monoclinic (P21/c) Hf0.5Zr0.5O2, clamped to the polar phase's (101) plane at +2% biaxial strain, in its own lowest orientation, one quasi-random Hf16Zr16O64 cell
functional: r²SCAN+rVV10
remark: not checked against measurements
shortest edge of the pseudocubic cell: 5.014 Å
middle edge of the pseudocubic cell: 5.106 Å
longest edge of the pseudocubic cell: 5.141 Å

Si-doped orthorhombic Pbcn HfO$_2$ with 3.12% of cation sites doped, stress-free, Hf$_{31}$SiO$_{64}$ SQS supercell, one configuration
functional: DFT (r2SCAN)
remark: not checked against measurements
shortest edge of the pseudocubic cell: 4.886 Å
middle edge of the pseudocubic cell: 5.193 Å
longest edge of the pseudocubic cell: 5.710 Å

antipolar orthorhombic Hf$_{0.5}$Zr$_{0.5}$O$_2$ (space group Pbca) in which aluminum and scandium substitute for 6.25% and 6.25% of the cations, respectively, and 3.12% of the oxygen sites are left empty to compensate, stress-free, Hf$_{14}$Zr$_{14}$Al$_2$Sc$_2$O$_{62}$ SQS supercell, one configuration
functional: DFT-LDA
remark: not checked against measurements
shortest edge of the pseudocubic cell: 4.969 Å
middle edge of the pseudocubic cell: 5.000 Å
longest edge of the pseudocubic cell: 5.135 Å

Ce-substituted ZrO$_2$ (monoclinic, P21/c) with a Ce cation fraction of 6.25%, Zr$_{30}$Ce$_2$O$_{64}$ SQS supercell, one configuration, matched to the polar phase's (001) plane at +1% biaxial strain, own lowest-energy orientation
functional: r²SCAN+rVV10
remark: not checked against measurements
shortest edge of the pseudocubic cell: 5.139 Å
middle edge of the pseudocubic cell: 5.256 Å
longest edge of the pseudocubic cell: 5.341 Å

t-phase Hf$_{0.5}$Zr$_{0.5}$O$_2$ (P42/nmc) with 6.25% La (cation-site basis) and 1.56% compensating O vacancies (O-site basis), Hf$_{15}$Zr$_{15}$La$_2$O$_{63}$ SQS supercell, one configuration, matched to the polar phase's (001) plane at -2% biaxial strain, own lowest-energy orientation
functional: DFT (PBEsol)
remark: not checked against measurements
shortest edge of the pseudocubic cell: 4.959 Å
middle edge of the pseudocubic cell: 5.146 Å
longest edge of the pseudocubic cell: 5.166 Å

baddeleyite-type (P21/c) HfO$_2$ with 4.69% of O sites left empty and no charge compensation of the vacancies, unstrained Hf$_{32}$O$_{61}$ supercell
functional: DFT-LDA
remark: not checked against measurements
shortest edge of the pseudocubic cell: 5.038 Å
middle edge of the pseudocubic cell: 5.144 Å
longest edge of the pseudocubic cell: 5.184 Å

polar orthorhombic Hf$_{0.5}$Zr$_{0.5}$O$_2$ (space group 29) with a cation-site Ge fraction of 6.25%, Hf$_{15}$Zr$_{15}$Ge$_2$O$_{64}$ SQS supercell, one configuration, matched to the polar phase's (001) plane at -2% biaxial strain, own lowest-energy orientation
functional: DFT (PBEsol)
remark: not checked against measurements
shortest edge of the pseudocubic cell: 4.914 Å
middle edge of the pseudocubic cell: 5.162 Å
longest edge of the pseudocubic cell: 5.275 Å

tetragonal (P42/nmc) Hf0.5Zr0.5O2 with Lu on 12.5% of the cation sites and compensating vacancies on 3.12% of the O sites, stress-free, one quasi-random Hf14Zr14Lu4O62 cell
functional: DFT (PBEsol)
remark: not checked against measurements
shortest edge of the pseudocubic cell: 5.089 Å
middle edge of the pseudocubic cell: 5.103 Å
longest edge of the pseudocubic cell: 5.111 Å

HfO$_2$ (Pca2₁), film constrained in plane to the (111) net of the polar phase, biaxially strained by +3%, in its own energetically favored orientation
functional: DFT (r2SCAN)
remark: not checked against measurements
shortest edge of the pseudocubic cell: 5.095 Å
middle edge of the pseudocubic cell: 5.105 Å
longest edge of the pseudocubic cell: 5.326 Å

Ga-doped monoclinic Hf$_{0.5}$Zr$_{0.5}$O$_2$ (P21/c) with Ga on 12.5% of cation sites and charge-compensating vacancies on 3.12% of O sites, Hf$_{14}$Zr$_{14}$Ga$_4$O$_{62}$ SQS supercell, one configuration, matched to the polar phase's (001) plane at -2% biaxial strain, own lowest-energy orientation
functional: r²SCAN+rVV10
remark: not checked against measurements
shortest edge of the pseudocubic cell: 4.915 Å
middle edge of the pseudocubic cell: 5.146 Å
longest edge of the pseudocubic cell: 5.343 Å

baddeleyite-type (P21/c) Hf$_{0.5}$Zr$_{0.5}$O$_2$ with 6.25% of O sites left empty and no charge compensation of the vacancies, stress-free, Hf$_{16}$Zr$_{16}$O$_{60}$ SQS supercell, one configuration
functional: DFT (PBEsol)
remark: not checked against measurements
shortest edge of the pseudocubic cell: 5.090 Å
middle edge of the pseudocubic cell: 5.207 Å
longest edge of the pseudocubic cell: 5.228 Å

C-doped orthorhombic Pbcn HfO$_2$ with 3.12% of cation sites doped, stress-free, Hf$_{31}$CO$_{64}$ SQS supercell, one configuration
functional: r²SCAN+rVV10
remark: not checked against measurements
shortest edge of the pseudocubic cell: 4.886 Å
middle edge of the pseudocubic cell: 5.197 Å
longest edge of the pseudocubic cell: 5.720 Å

tetragonal (P42/nmc) ZrO2 with Si on 9.38% of the cation sites, stress-free, one quasi-random Zr29Si3O64 cell
functional: DFT (r2SCAN)
remark: not checked against measurements
shortest edge of the pseudocubic cell: 5.053 Å
middle edge of the pseudocubic cell: 5.058 Å
longest edge of the pseudocubic cell: 5.265 Å

HfO$_2$:Y,Ta (6.25 and 6.25 cat%, respectively) in the monoclinic P21/c phase, Hf$_{28}$Y$_2$Ta$_2$O$_{64}$ SQS supercell, one configuration, matched to the polar phase's (001) plane at 0% biaxial strain, own lowest-energy orientation
functional: r²SCAN+rVV10
remark: not checked against measurements
shortest edge of the pseudocubic cell: 5.030 Å
middle edge of the pseudocubic cell: 5.239 Å
longest edge of the pseudocubic cell: 5.249 Å

antipolar orthorhombic Hf$_{0.5}$Zr$_{0.5}$O$_2$ (space group Pbca) in which lanthanum and yttrium substitute for 6.25% and 6.25% of the cations, respectively, and 3.12% of the oxygen sites are left empty to compensate, stress-free, Hf$_{14}$Zr$_{14}$La$_2$Y$_2$O$_{62}$ SQS supercell, one configuration
functional: DFT (r2SCAN)
remark: not checked against measurements
shortest edge of the pseudocubic cell: 5.082 Å
middle edge of the pseudocubic cell: 5.161 Å
longest edge of the pseudocubic cell: 5.283 Å

antipolar orthorhombic (Pbca) ZrO$_2$ doped with 3.12 cat.% Ba, charge-compensated by oxygen vacancies on 1.56% of the O sites, Zr$_{31}$BaO$_{63}$ SQS supercell, one configuration, matched to the polar phase's (001) plane at +2% biaxial strain, own lowest-energy orientation
functional: DFT (PBEsol)
remark: not checked against measurements
shortest edge of the pseudocubic cell: 4.957 Å
middle edge of the pseudocubic cell: 5.154 Å
longest edge of the pseudocubic cell: 5.382 Å